Within ωB97M-V/SMD//B3LYP-D4, Si–N bond cleavage by aqueous OH⁻ in the silicon nitride cluster model Si(NH2)F2-NH2 (explicit solvation by 3 further H2O, 1 mol dm⁻³ etchant, by an associative mechanism) (remark: this method missed its lab check; the change with temperature is unreliable; ωB97M-V's Si-N barriers are far below those from measured etch rates) is found to have a Gibbs energy barrier at 80 °C (largest rise from the reactants or any minimum reached first) of 52.1 kJ/mol and a log10 of the Eyring rate per bond in s⁻¹ (80 °C, 1 mol/L of etchant) of 5.2.
ethylenediamine-promoted hydrolytic cleavage of the Si–N bond of SiF3-N(SiH3)2 (a cluster representing silicon nitride) in water (explicit solvation by 3 further H2O, 1 mol dm⁻³ etchant, by an associative mechanism) was studied in ωB97M-V/SMD//B3LYP-D4 (remark: this method missed its lab check; the change with temperature is unreliable; ωB97M-V's Si-N barriers are far below those from measured etch rates), where its Gibbs energy barrier at 80 °C (largest rise from the reactants or any minimum reached first) equals 48.6 kJ/mol and its log10 of the Eyring rate per bond in s⁻¹ (80 °C, 1 mol/L of etchant) equals 5.7.
the reaction of liquid water with GeH(SiH3)F-H (a cluster model of SiGe) that breaks the Ge-H bond (in neat water with 3 additional explicit waters, associative route) was studied in ωB97M-V/SMD//B3LYP-D4 (remark: this method missed its lab check; the change with temperature is unreliable; ωB97M-V's barriers for Ge and SiGe are far above those from measured etch rates), where its Gibbs energy barrier at 80 °C (largest rise from the reactants or any minimum reached first) equals 146.6 kJ/mol, its log10 of the Eyring rate per bond in s⁻¹ (80 °C, in pure water) equals -8.8, its Gibbs energy barrier at 160 °C (largest rise from the reactants or any minimum reached first) equals 159.8 kJ/mol and its log10 of the Eyring rate per bond in s⁻¹ (160 °C, in pure water) equals -6.3.
the aqueous oxidation of the Si-Si bond of SiF-Si under the dimer of a nine-atom cage cut from Si(100) and capped with H (a cluster model of silicon) by HO2⁻ (1 M etchant, +3 explicit H2O, multi-step oxidation) was studied in ωB97M-V/SMD//B3LYP-D4 (remark: this method missed its lab check; the change with temperature is unreliable), where its Gibbs energy barrier at 80 °C (largest rise from the reactants or any minimum reached first) equals 30.3 kJ/mol and its log10 of the Eyring rate per bond in s⁻¹ (80 °C, 1 mol/L of etchant) equals 8.4.
the aqueous oxidation of the Ge-Si bond of Ge(SiH3)3-SiH3 (a cluster model of SiGe) by HO2⁻ (3 further explicit waters, etchant at 1 mol/L, multistep oxidation) was studied in ωB97M-V/SMD//B3LYP-D4 (remark: this method missed its lab check; the change with temperature is unreliable; the vibrations don't confirm a saddle; a lower path may exist; ωB97M-V's barriers for Ge and SiGe are far above those from measured etch rates), where its Gibbs energy barrier at 80 °C (largest rise from the reactants or any minimum reached first) equals 43.7 kJ/mol and its log10 of the Eyring rate per bond in s⁻¹ (80 °C, 1 mol/L of etchant) equals 6.4.
Within ωB97M-V/SMD//B3LYP-D4, the aqueous cleavage of the Si-N bond of Si(OH)3-N(SiH3)2 (a cluster model of silicon nitride) by two HF (3 further explicit waters, etchant at 1 mol/L, its parts already together, associative path) (remark: this method missed its lab check; the change with temperature is unreliable; ωB97M-V's Si-N barriers are far below those from measured etch rates) is found to have a Gibbs energy barrier at 80 °C (largest rise from the reactants or any minimum reached first) of 74.1 kJ/mol and a log10 of the Eyring rate per bond in s⁻¹ (80 °C, 1 mol/L of preassociated etchant) of 1.9.
the aqueous cleavage of the Si-H bond of Si(SiH3)(NH2)(OH)-H (a cluster model of silicon with nitrogen) by F⁻ (explicit solvation by 3 further H2O, 1 mol dm⁻³ etchant, by an associative mechanism) was studied in ωB97M-V/SMD//B3LYP-D4 (remark: this method missed its lab check; the change with temperature is unreliable), where its Gibbs energy barrier at 80 °C (largest rise from the reactants or any minimum reached first) equals 79.3 kJ/mol and its log10 of the Eyring rate per bond in s⁻¹ (80 °C, 1 mol/L of etchant) equals 1.1.
Within ωB97M-V/SMD//B3LYP-D4, the aqueous cleavage of the Si-N bond of Si(OPO(OH)2)(OH)2-NHSiH3 (a cluster model of nitride in phosphoric acid) by HF2⁻ (explicit solvation by 3 further H2O, 1 mol dm⁻³ etchant, by an associative mechanism) (remark: this method missed its lab check; the change with temperature is unreliable; ωB97M-V's Si-N barriers are far below those from measured etch rates) is found to have a Gibbs energy barrier at 80 °C (largest rise from the reactants or any minimum reached first) of 33.3 kJ/mol and a log10 of the Eyring rate per bond in s⁻¹ (80 °C, 1 mol/L of etchant) of 7.9.